The reaction SnH4(g) → SnH3* + H* (dissociative adsorption; SnH3 goes to the Ge atom and H to the Si atom) at the two atoms of one dimer (bare Si and bare Ge) on clean Si(001)-2×1 (2.36 nm² cell) was studied in HSE06-D3(BJ)//r2SCAN+rVV10 (remark: r2SCAN+rVV10 missed its lab check on barriers; a barrierless path may exist), where its energy barrier measured from the adsorbed state equals 0.08 eV, its ETS relative to separated reactants equals -0.75 eV and its Ea,rev equals 1.65 eV.

gaseous GaMe2(OiPr) (name: isopropoxodimethylgallium) was studied in binary-encounter-Bethe (BEB) theory on Hartree-Fock orbitals with an ωB97M-V threshold (remark: not checked against measurements), where its rate coefficient for ionization by electron impact (Maxwell–Boltzmann distribution, k_BT_e = 2 eV) equals 3e-16 m³/s, its rate coefficient for ionization by electron impact (Maxwell–Boltzmann distribution, k_BT_e = 3 eV) equals 2.7e-15 m³/s, its rate coefficient for ionization by electron impact (Maxwell–Boltzmann distribution, k_BT_e = 5 eV) equals 2e-14 m³/s and its rate coefficient for ionization by electron impact (Maxwell–Boltzmann distribution, k_BT_e = 10 eV) equals 1.1e-13 m³/s.

Within HSE, an O vacancy holding one H (charge 0; as H on metal; the missing O was bonded to 3 In and 1 Ga; nearest metals In at 1.6 Å, Ga at 2.2 Å, In at 2.3 Å, In at 3.3 Å and Ga at 3.6 Å) in amorphous In-Ga oxide (In:Ga = 1:1) (remark: not checked against measurements; a learned potential made the glass) is found to have an energy with respect to the mean of the two adjacent charge states (positive means this state is never stable) of 0.79 eV.

Within r²SCAN, Au_Ta substitutional defect in amorphous TaN (unweighted average over sites) (remark: a learned potential made the glass) is found to have an Au Bader charge of -0.54 e, a VB(Au) of 19.6 Å3, an Au magnetic moment of 0.0 μ_B and a NN distance around Au of 2.32 Å.

Within r2SCAN+rVV10, a single Rh adatom on bare CoSi2(111), ending in a Si-Co-Si trilayer is found to have a minimum adatom–Si distance at the TS of the lowest-barrier hop of 2.33 Å, a transition-state height above the clean surface's topmost atom, for the lowest-barrier hop of 1.45 Å, a Bader charge at the saddle point of the lowest-barrier hop of -0.49 e and an abs(μ_spin) on the adatom (Hirshfeld, easiest-hop saddle) of 0.56 μ_B.

Within rev-vdW-DF2, the reaction Ru(Me-amd)2(CO)2* → Ru(Me-amd)(CO)2* + Me-amd* on Ru(0001) precovered with 10.1 H per nm² (1.59 nm² cell, Me-amd: N,N'-dimethylacetamidinate) (remark: this method missed its lab check on clean surfaces' barriers; the search may have missed a lower arrangement of the layer; DFT didn't follow the whole path) is found to have an activation barrier relative to the adsorbed reactant of 0.27 eV and a transition-state energy referenced to the vapor-phase reactant of -2.72 eV.

The reaction SiH2Cl2(g) → SiH2Cl* + Cl* (dissociative adsorption; SiH2Cl goes to the P atom and Cl to the Si atom) at the two atoms of one dimer (bare Si and bare P) on otherwise H-covered Si(001)-2×1 (2.36 nm² cell) was studied in r2SCAN+rVV10, where its d_Si-P (new bond, final state) equals 2.25 Å and its d_Cl-Si (new bond, final state) equals 2.08 Å.

the gas-phase dissociative ionization e⁻ + SeH(NHMe) → Se(NHMe) + H⁺ + 2 e⁻ was studied in PBE0-D3(BJ)//ωB97X-D3(BJ) (remark: not checked against measurements), where its minimum energy thermochemically required for the reaction at 0 K equals 16.29 eV.

Within GGA-PBEsol, wurtzite AlN alloyed with Lu at 8.33% of the cation sites (single-domain (0001) epitaxial film, +1% biaxial strain, alloy modeled by one Al44Lu4N48 SQS) (remark: not checked against measurements) is found to have a C11 of 329 GPa, a C12 of 126 GPa, a C13 of 114 GPa, a C33 of 278 GPa and a C44 of 107 GPa.

polar orthorhombic (Pca21) ZrO2 with Ti on 6.25% of the cation sites ((111) film at +1% biaxial strain, one quasi-random Zr30Ti2O64 cell, single domain, axis 1 the long one and 3 along the polarization as counted from fluorite) was studied in r²SCAN (remark: not checked against measurements), where its C11 equals 257 GPa, its C22 equals 362 GPa, its C33 equals 366 GPa, its C23 equals 114 GPa, its C13 equals 65 GPa and its C12 equals 89 GPa.

Within rev-vdW-DF2, Ti(CH3CH(CH2)O) adsorbed on Si/Ti-terminated C54-TiSi2(131) (axes a < b < c) is found to have a Bader charge on the adsorbate (net) of 0.32 e, a Δφ on adsorption at 1.11 nm² per adsorbate of -0.35 eV and a wavenumber of the stiffest harmonic adsorbate mode of 3030 cm^-1.

Within optB88-vdW//r2SCAN+rVV10, the reaction WF6 → WF5* + F* at a full inhibitor layer of aniline (bound by aniline + OH* → C6H6N* + H2O; 4.5 per nm²) on amorphous Al2O3 with 7.2 OH per nm² (1.11 nm² cell) (remark: not checked against measurements; one patch of a glass that a learned potential made; the slab has a lower form) is found to have a ΔE_rxn (separated reactants → adsorbed products) of 2.00 eV.

Within rev-vdW-DF2//r2SCAN+rVV10, the removal of one surface atom as Mo(g) on bare Mo(110) following sulfur adsorption, 1.2 × 10¹⁴ cm⁻² S added (0.84 nm^2 surface supercell) (remark: not checked against measurements; an upper bound) is found to have an energy required for removal at the least strongly held site found, any ligands being taken from the surface of 8.00 eV.

An O atom (bonded to 1 In and 3 Ga; 3.50 Å from the defect) at interstitial H (charge -1; as a hydroxyl; nearest metals Ga at 2.4 Å, In at 2.6 Å, In at 2.6 Å, Ga at 2.8 Å and In at 2.9 Å) in amorphous In-Ga-O with In:Ga = 2:1 was studied in r²SCAN (remark: such values missed their lab check; a learned potential made the glass; metals trap two of the electrons, and in HSE06 such forms are almost never as stable as charge +1; the sign means little, as η is near 1), where its oxygen-17 quadrupolar coupling C_Q equals -1.89 MHz and its EFG asymmetry parameter η equals 0.93.

Within optB88-vdW//rev-vdW-DF2, the reaction SiH3N(CH3)2* → SiH2N(CH3)2* + H* on Si-terminated tetragonal MoSi2(112) precovered with 12.1 O per nm² (1.24 nm² cell) (remark: the same calculation in rev-vdW-DF2 missed its lab check on clean surfaces' barriers; the layer has a lower arrangement that the search missed; the surface itself rearranges; may include a further rebuilding of the surface; any barrier to entering the layer is left out) is found to have a transition-state energy referenced to the vapor-phase reactant of -0.19 eV.

[Ga(HO2)2(H2O)4]⁺(aq) (octahedral, singlet, ligand bound by 2 O, protonated at O ×2; ligand, in any protonation state: peroxide) was studied in ωB97M-V/SMD//B3LYP-D4 with 12 explicit outer waters, where its total intrinsic atomic orbital (IAO) charge on the outer waters equals 0.44 e.

the interface joining the (111) face of fcc copper to the (001) face of CrB-type HfAl (layers listed bottom to top, 19:6 commensurate supercell, up to 1.7% strain, close-packed directions misaligned by 10° between successive crystals) was studied in r²SCAN (remark: this method missed its lab check; an idealized interface), where its Wad (HfAl on Cu) equals 2.93 J/m².

polar orthorhombic (Pca21) HfO2 with Ca on 3.12% of the cation sites and compensating vacancies on 1.56% of the O sites ((001) film at +1% biaxial strain, one quasi-random Hf31CaO63 cell) was studied in r2SCAN+rVV10, where its average QTAIM atomic charge of Ca equals 1.58 e, its average QTAIM atomic charge of Hf equals 2.73 e and its average QTAIM atomic charge of O equals -1.37 e.

zinc-blende ZnSe (space group F-43m) was studied in HSE06 (partly with r2SCAN force constants), where its highest phonon frequency ν_max equals 7.39 THz, its orientation-averaged slow shear wave velocity equals 2.28 km/s, its speed of sound of the fast TA branch averaged over all directions equals 2.72 km/s and its compressional wave speed averaged over propagation directions equals 4.51 km/s.

cubic Si (space group Fd-3m, #227) (under uniaxial strain perpendicular to (110), in-plane lattice parameters fixed) was studied in HSE06 on r2SCAN geometries (remark: on a coarse k-mesh that may miss the band edges), where its energy gap Eg at the strain of maximum r2SCAN stress equals 0.06 eV.

HfCp2Me2 adsorbed on amorphous SiO2 with 4.1 F per nm² (not dissociated, surface concentration 0.69E14 cm-2) was studied in RPBE-D3//r2SCAN+rVV10 (remark: not checked against measurements; one small patch, and a learned potential made the glass; the surface is metastable, as it has a lower form), where its E_ads (negative for stable adsorption) equals -0.65 eV.

Within r²SCAN, a Ga atom (bonded to 4 O at 1.82 to 1.91 Å) in amorphous InGaZnO4 (cooled at 270 K/ps) (defect-free, quenched sample 8) (remark: such values missed their lab check; a learned potential made the glass) is found to have a C_Q(⁷¹Ga) of -20.1 MHz and an EFG asymmetry parameter η of 0.73.

Within PBE0-D3(BJ), gaseous RhO2 is found to have a Rh-O bond length (central atom to ligand) of 1.66 Å, an intrinsic atomic orbital (IAO) charge on the central Rh of 1.10 e and a net Bader charge on the Rh center of 1.30 e.

Within harmonic transition-state theory on optB88-vdW//rev-vdW-DF2, the reaction Al(CH3CH(CH2)CH3)Cl* → AlCl* + CH3CH(CH2)CH3* on Al/Ni-terminated NiAl(110) (remark: the same calculation in rev-vdW-DF2 missed its lab check on barriers) is found to have a log10 of the forward rate constant in s⁻¹ at 200 °C of 4.5, a log10 of the forward rate constant in s⁻¹ at 300 °C of 5.8, a log10 of the forward rate constant in s⁻¹ at 400 °C of 6.8 and a log10(k_rev/s⁻¹) at 300 °C, per site at unit coverages of 11.4.